DFT results

| compound | space group | theory | elastic tensor component C11 [GPa] | elastic tensor component C12 [GPa] | elastic tensor component C13 [GPa] | elastic tensor component C33 [GPa] | elastic tensor component C44 [GPa] | elastic tensor component C66 [GPa] |
|---|---|---|---|---|---|---|---|---|
| CrGaGeO₆ | P4₂nm | r2SCAN+U | 303 | 194 | 170 | 482 | 138 | 220 |